DFT results

Q: What does optB86b-vdW give for palladium (Pd) (Fm-3m, no. 225)?
A: The spin magnetic moment μ<sub>S</sub> on the palladium atom is 0.15 μB.